Calculated properties

With r²SCAN+rVV10, we obtain for a C dangling bond (backed by three C) near the SiO2/diamond(111) interface (0.7 Å into the diamond from interface 1, total charge 0, reaction: C• + H2 → C-H + H) (remark: one path at one site in one model; not checked against measurements) a forward barrier of 0.53 eV and a reaction energy (final less initial state) of 0.07 eV.
With DFT (r2SCAN), we obtain for Al3Nb (I4/mmm, no. 139) (D022 structure, in hydrostatic tension) a hydrostatic tensile stress (at 12% mean linear strain) of 22.7 GPa, a hydrostatic tensile stress (at 14% mean linear strain) of 23.3 GPa, a hydrostatic tensile stress (at 16% mean linear strain) of 23.4 GPa, a hydrostatic tensile stress (at 18% mean linear strain) of 23.1 GPa and a hydrostatic tensile stress (at 20% mean linear strain) of 22.5 GPa.
Calculations on Gd on Be's site in wurtzite BeO (P63mc) with DD-RSH-CAM (remark: the carriers may be the host's own; this method missed its lab check on levels) yield an emission width at 300 K (hole capture at charge 0) of 0.83 eV.
With LAK on r²SCAN geometries, we obtain for an O atom (bonded to 2 In and 2 Ga; 2.93 Å from the defect) at an O vacancy with one H 2.6 Å away (charge -1; as H on metal; the missing O was bonded to 3 In; the metals nearest to the vacant site are In at 1.6 Å, In at 2.2 Å, In at 2.5 Å, In at 2.8 Å and Ga at 3.0 Å) in non-crystalline In-Ga oxide of metal composition In:Ga = 3:1 (remark: such values missed their lab check; a learned potential made the glass; it may ionize in a larger cell; metals trap two of the electrons, and in HSE06 such forms are almost never as stable as charge +1) a quadrupole coupling C_Q of ¹⁷O of 3.16 MHz.
With r²SCAN with a full core hole, we obtain for an O atom (neighbours Ga at 1.82 Å (which has 4 O), Ga at 1.97 Å (4 O), In at 2.10 Å (5 O); 2.28 Å from the defect) at an O vacancy (charge +2; the missing O was bonded to 1 In and 2 Ga; nearest metals Ga at 2.2 Å, In at 2.3 Å, Ga at 2.7 Å, Ga at 2.9 Å and Ga at 3.3 Å) in amorphous In-Ga oxide (In:Ga = 1:5) (1 eV broadening, energy scale calibrated to ZnO's measured peak) (remark: not checked against measurements; a learned potential made the glass) a peak cross-section of the O K-edge absorption (1st of 2 peaks) of 1.17 Mb and a peak cross-section of the O K-edge absorption (2nd of 2 peaks) of 0.81 Mb.
Calculations on [Ir(H2O)6]^3+ + C3H4N2 <=> [Ir(C3H4N2)(H2O)5]^3+ + H2O (aqueous) (ligand, in any protonation state: imidazole) with ωB97M-V/SMD//B3LYP-D4 with no outer waters (remark: this method missed its lab check; the method's mean absolute error on like measurements is 9.3 log units) yield a log10 of the binding constant at 25 °C of 14.7 and a standard Gibbs energy of reaction at 25 °C of -83.7 kJ/mol.
Calculations on a C atom (in C2H6Al; bonded to 3 H and Al; one of 2 alike) of the adsorbed product of the step O-H* + AlMe3 → O-AlMe2* + CH4 on dried amorphous SiO2 surface with strained, exposed Si and a free OH density of 1.4 nm⁻² (coverage 0.69 per nm²) with HSE06 ΔSCF on r²SCAN+rVV10 geometries (remark: its lab check passed, but had no case like this; one small patch, and a learned potential made the glass; the surface is metastable, as it has a lower form; the product may have lower forms) yield a core-level C 1s binding energy (from the vacuum level of the adsorbate-free surface, calibrated to one measured line) of 288.70 eV.
Calculations on the (Vac_Ga + Si_As) complex in zinc blende GaAs (charge -1, spin 1/2, about Cs symmetry, nucleus: Ga with 4 As at 2.45 to 2.47 Å, 2.46 Å from the atom with the most spin, mean of 2 alike) with PBEsol on HSE06 geometries (remark: this charge is never the stable one; not a gapped ground state in this method; the isotropic part lacks core polarization) yield an isotropic ⁶⁹Ga hyperfine coupling a of -11.6 MHz and an axial ⁶⁹Ga hyperfine coupling b (A∥ = a + 2b) of 3.72 MHz.